triclinic C₁₀H₁₀HgI₂N₄ [P1̄, #2] was studied in r²SCAN+rVV10, where its C–H nearest-neighbor distance equals 1.08 Å, its nearest-neighbour N–N distance equals 1.27 Å, its C–N nearest-neighbor distance equals 1.34 Å, its Hg–N nearest-neighbor distance equals 2.30 Å and its Hg–I nearest-neighbor distance equals 2.69 Å.